PET-MAD-S 1.6 (machine-learned potential) predicts that orthorhombic ordered W1.5Mo0.5Rh [Fmm2] has a polycrystalline shear modulus in the Voigt-Reuss-Hill approximation of 76.29 GPa, a Young's modulus (Voigt–Reuss–Hill average) of 209.0 GPa, a ν_VRH of 0.370, a polycrystalline longitudinal sound velocity of 4.964 km s⁻¹, a speed of sound (shear waves, polycrystal) of 2.256 km s⁻¹ and an elastic Debye temperature θD of 302.1 K.
MACE-MPA-0 (machine-learned potential) predicts that orthorhombic Ag2PS3 [Imm2] has a polycrystalline shear modulus in the Voigt-Reuss-Hill approximation of 13.13 GPa, a Young's modulus (Voigt–Reuss–Hill average) of 36.33 GPa, a ν_VRH of 0.384, a polycrystalline longitudinal sound velocity of 3.988 km s⁻¹, a speed of sound (shear waves, polycrystal) of 1.734 km s⁻¹ and an elastic Debye temperature θD of 208.9 K.
PET-OMat-S (machine-learned potential) predicts that trigonal NbTi3Sb2P2 [P3m1] has a polycrystalline shear modulus in the Voigt-Reuss-Hill approximation of 65.03 GPa, a Young's modulus (Voigt–Reuss–Hill average) of 164.8 GPa, an elastic stiffness c11 of 180.2 GPa, an elastic stiffness c12 of 74.18 GPa, an elastic stiffness c13 of 94.50 GPa and an elastic stiffness c33 of 177.6 GPa.
SevenNet-0 (machine-learned potential) predicts that tetragonal Ba2GaO4 [I4/mmm] has a polycrystalline shear modulus in the Voigt-Reuss-Hill approximation of 36.23 GPa, a Young's modulus (Voigt–Reuss–Hill average) of 95.97 GPa, an elastic stiffness c11 of 134.5 GPa, an elastic stiffness c12 of 67.50 GPa, an elastic stiffness c13 of 70.41 GPa and an elastic stiffness c33 of 134.7 GPa.
PET-OMAD-S (machine-learned potential) gives K2MgCdBi2 [P-4m2] a polycrystalline shear modulus in the Voigt-Reuss-Hill approximation of 12.02 GPa, a Young's modulus (Voigt–Reuss–Hill average) of 30.09 GPa, an elastic stiffness c11 of 45.62 GPa, an elastic stiffness c12 of 9.62 GPa, an elastic stiffness c13 of 11.11 GPa and an elastic stiffness c33 of 29.85 GPa.
GGA-PBEsol predicts that rhombohedral BaYbB2O6 [R-3] has a polycrystalline shear modulus in the Voigt-Reuss-Hill approximation of 27.84 GPa, a Young's modulus (Voigt–Reuss–Hill average) of 74.62 GPa, an elastic stiffness c11 of 156.6 GPa, an elastic stiffness c12 of 66.08 GPa, an elastic stiffness c13 of 61.10 GPa and an elastic stiffness c33 of 73.04 GPa.
MACE-MPA-0 (machine-learned potential) predicts that Nb4W2Mo3 [P-3m1] has a polycrystalline shear modulus in the Voigt-Reuss-Hill approximation of 87.37 GPa, a Young's modulus (Voigt–Reuss–Hill average) of 236.8 GPa, an elastic stiffness c11 of 380.7 GPa, an elastic stiffness c12 of 200.0 GPa, an elastic stiffness c13 of 232.0 GPa and an elastic stiffness c33 of 363.6 GPa.
SevenNet-l3i5 (machine-learned potential) predicts that tetragonal SrRhFeB2 [I-4m2] has a polycrystalline shear modulus in the Voigt-Reuss-Hill approximation of 38.01 GPa, a Young's modulus (Voigt–Reuss–Hill average) of 98.93 GPa, an elastic stiffness c11 of 168.1 GPa, an elastic stiffness c12 of 59.41 GPa, an elastic stiffness c13 of 45.56 GPa and an elastic stiffness c33 of 122.3 GPa.
MACE-MPA-0 (machine-learned potential) predicts that Sc3MoSn2N2 [P3m1] has a polycrystalline shear modulus in the Voigt-Reuss-Hill approximation of 64.97 GPa, a Young's modulus (Voigt–Reuss–Hill average) of 163.1 GPa, an elastic stiffness c11 of 196.0 GPa, an elastic stiffness c12 of 74.75 GPa, an elastic stiffness c13 of 63.52 GPa and an elastic stiffness c33 of 202.2 GPa.
PET-MAD-S 1.6 (machine-learned potential) gives trigonal KSnAs [P3m1] a polycrystalline shear modulus in the Voigt-Reuss-Hill approximation of 16.12 GPa, a Young's modulus (Voigt–Reuss–Hill average) of 40.68 GPa, an elastic stiffness c11 of 57.94 GPa, an elastic stiffness c12 of 15.28 GPa, an elastic stiffness c13 of 17.64 GPa and an elastic stiffness c33 of 41.70 GPa.
PET-MAD-S 1.6 (machine-learned potential) predicts that monoclinic ordered RaBa0.5Sr1.5Se3 [Cm] has a polycrystalline shear modulus in the Voigt-Reuss-Hill approximation of 24.19 GPa, a Young's modulus (Voigt–Reuss–Hill average) of 60.07 GPa, a highest phonon frequency at q = 0 for the cell used in the calculation of 180.5 cm⁻¹, a formation energy referenced to the P-3m1 phases of RaSr2Se3 and RaBa2Se3 of 4.807 meV atom⁻¹, a ν_VRH of 0.242 and a polycrystalline longitudinal sound velocity of 3.665 km s⁻¹.
PET-OMat-S (machine-learned potential) gives tetragonal SrRuSn3 [I4mm] (remark: doubtful: the cell is unstable against strain in DFT) a polycrystalline shear modulus in the Voigt-Reuss-Hill approximation of 17.29 GPa, a Young's modulus (Voigt–Reuss–Hill average) of 47.28 GPa, an elastic stiffness c11 of 85.43 GPa, an elastic stiffness c12 of 38.84 GPa, an elastic stiffness c13 of 51.22 GPa and an elastic stiffness c33 of 82.14 GPa.
GGA-PBEsol gives orthorhombic Hg3STe2 [Cmc21] a polycrystalline shear modulus in the Voigt-Reuss-Hill approximation of 14.03 GPa, a Young's modulus (Voigt–Reuss–Hill average) of 38.24 GPa, a highest phonon frequency at q = 0 for the cell used in the calculation of 253.8 cm⁻¹, a ν_VRH of 0.363, a polycrystalline longitudinal sound velocity of 2.874 km s⁻¹ and a speed of sound (shear waves, polycrystal) of 1.332 km s⁻¹.
PET-OMAD-S (machine-learned potential) predicts that triclinic W2Al2S3O5 [P1] has a polycrystalline shear modulus in the Voigt-Reuss-Hill approximation of 67.10 GPa, a Young's modulus (Voigt–Reuss–Hill average) of 175.4 GPa, a highest phonon frequency at q = 0 for the cell used in the calculation of 812.4 cm⁻¹, a formation energy referenced to the P21/c phases of WAlO4 and WAlS4 of 168.1 meV atom⁻¹, a ν_VRH of 0.307 and a polycrystalline longitudinal sound velocity of 6.159 km s⁻¹.
PET-MAD-S 1.6 (machine-learned potential) gives tetragonal SrCdSi [I-4m2] a polycrystalline shear modulus in the Voigt-Reuss-Hill approximation of 30.12 GPa, a Young's modulus (Voigt–Reuss–Hill average) of 74.45 GPa, an elastic stiffness c11 of 76.63 GPa, an elastic stiffness c12 of 29.59 GPa, an elastic stiffness c13 of 24.93 GPa and an elastic stiffness c33 of 115.7 GPa.
PET-OMAD-S (machine-learned potential) predicts that tetragonal SrAuGe3 [I4mm] has a polycrystalline shear modulus in the Voigt-Reuss-Hill approximation of 23.38 GPa, a Young's modulus (Voigt–Reuss–Hill average) of 63.09 GPa, an elastic stiffness c11 of 94.03 GPa, an elastic stiffness c12 of 60.95 GPa, an elastic stiffness c13 of 54.61 GPa and an elastic stiffness c33 of 97.76 GPa.